gaseous V(tBu)Cl3, name: (tert-butyl)trichlorovanadium
functional: ωB97X-D3(BJ)
largest Cl-V-Cl angle: 114 degrees